Compound  Space group  Case  Theory  Remark  Result
A15 Nb₃Ir  -  -  DFT-LDA  -  near-Fermi-level density of states (DOS, window half-width ≈ 0.4 eV) 0.763 states/eV per atom
Sr-Ir-In compound SrIr₂In₂  I4/mmm  substitutional Cd on the In site (Cd_In), 1 out of 10  hybrid DFT (HSE06)  -  near-Fermi-level density of states (DOS, window half-width ≈ 0.4 eV) 0.383 states/eV per atom
Hf₂TiS₂Se₄  P3̄m1  substitutional vanadium on the Hf site, 1 out of 8  rVV10  -  near-Fermi-level density of states (DOS, window half-width ≈ 0.4 eV) 0.366 states/eV per atom; spin polarization near the Fermi level 23.42 %; total spin magnetic moment of the cell 1.172 μ_B; largest on-site spin moment 1.291 μ_B
Sc-Ru-Sn compound Sc₂Ru₃Sn  P3̄m1  substitutional Ir on the Ru site (Ir_Ru) (next to 6 Sc and 2 Sn), 1 out of 18  DFT (PBEsol)  -  near-Fermi-level density of states (DOS, window half-width ≈ 0.4 eV) 0.728 states/eV per atom
Ti₆As₂O  C2/m  -  mBEEF  -  near-Fermi-level density of states (DOS, window half-width ≈ 0.4 eV) 0.676 states/eV per atom
Ba7BiSb2O2  I4/mmm  -  GAM  -  near-Fermi-level density of states (DOS, window half-width ≈ 0.4 eV) 0.499 states/eV per atom
Ti₂MnIr₂CoAl₂  P4̄m2  substitutional Fe on the Mn site (Fe_Mn), 1 out of 4  DFT (r2SCAN)  doubtful  near-Fermi-level density of states (DOS, window half-width ≈ 0.4 eV) 0.283 states/eV per atom; spin polarization near the Fermi level 79.71 %; total spin magnetic moment of the cell 1.007 μ_B; largest on-site spin moment 1.718 μ_B
Ti₇VSi₈ (titanium vanadium silicide)  Pmmm  substitutional Ta on the Ti site (Ta_Ti) (site 5 of 5), 1 out of 14  vdW-DF-cx  -  near-Fermi-level density of states (DOS, window half-width ≈ 0.4 eV) 0.643 states/eV per atom